Simulation summary

| Formula | Symmetry | Case | Theory | Remark | Result |
|---|---|---|---|---|---|
| m-hafnium oxide | - | Ca_Hf–N_O complex, charge -2, spin 1/2, on the O site with 4 Hf at a mean 2.20 Å, about C1 symmetry, nucleus: O with 3 Hf at 2.11 to 2.16 Å and 1 Ca at 2.28 Å, 2.76 Å from the atom with the most spin | r²SCAN on HSE06 geometries | in a test radical the isotropic part was over 25% off the all-electron value | isotropic ¹⁷O hyperfine constant A_iso -10.1 MHz; electron–nuclear dipolar coupling constant T for ¹⁷O (A∥ = A_iso + 2T) -4.20 MHz |
| monoclinic zirconia | P2_1/c, #14 | Hf_Zr–Ta_Zr complex, charge 0, spin 1/2, about C1 symmetry, nucleus: O with 1 Ta at 2.12 Å, 1 Hf at 2.16 Å and 2 Zr at 2.26 to 2.28 Å, 2.12 Å from the atom with the most spin | r²SCAN on HSE06 geometries | in a test radical the isotropic part was over 25% off the all-electron value | isotropic ¹⁷O hyperfine constant A_iso -1.39 MHz; electron–nuclear dipolar coupling constant T for ¹⁷O (A∥ = A_iso + 2T) -2.48 MHz |
| β-gallium oxide | - | Li_Ga center, charge -1, spin 1/2, on the Ga site with 4 O at a mean 1.84 Å, about Cs symmetry, nucleus: O with 2 Ga at 1.78 to 1.84 Å and 1 Li at 1.83 Å, 2.94 Å from the atom with the most spin, mean of 2 alike | DD-PBE0 on HSE06 geometries | - | isotropic ¹⁷O hyperfine constant A_iso -3.01 MHz; electron–nuclear dipolar coupling constant T for ¹⁷O (A∥ = A_iso + 2T) -3.09 MHz; oxygen-17 quadrupole coupling constant (QCC) -5.83 MHz; net unpaired spin inside the atomic Voronoi polyhedron 0.016 electrons |
| hafnium silicate | I4_1/amd, #141 | F_O–V_Hf complex, charge 0, spin 1/2, about C1 symmetry, nucleus: O with 1 Si at 1.69 Å and 1 Hf at 2.39 Å, with the most spin | PBEsol on HSE06 geometries | this charge is never the stable one | isotropic ¹⁷O hyperfine constant A_iso -17.2 MHz; electron–nuclear dipolar coupling constant T for ¹⁷O (A∥ = A_iso + 2T) -91.6 MHz; oxygen-17 quadrupole coupling constant (QCC) -9.40 MHz; net unpaired spin inside the atomic Voronoi polyhedron 0.631 electrons |